{"compound": "mercury thorium fluoride (HgThF6)", "space_group": "Fm-3m", "method": "DFT (r2SCAN)", "first-neighbor distance r(Th–F) [Å]": 2.23, "first-neighbor distance r(Hg–F) [Å]": 2.30}
{"compound": "niobium fluoride (NbF5)", "space_group": "Pnma", "method": "r2SCAN+rVV10", "first-neighbor distance r(Nb–F) [Å]": 1.82}
{"compound": "Ba2S10Sb4Si", "space_group": "P42/mbc", "method": "r2SCAN+rVV10", "first-neighbor distance r(Si–S) [Å]": 2.13, "first-neighbor distance r(Sb–S) [Å]": 2.45, "first-neighbor distance r(Ba–S) [Å]": 3.24}
{"compound": "radium nickel chloride (Ra2NiCl6)", "space_group": "Fm-3m", "method": "r2SCAN+U+rVV10", "first-neighbor distance r(Ni–Cl) [Å]": 2.38, "first-neighbor distance r(Ra–Cl) [Å]": 3.42}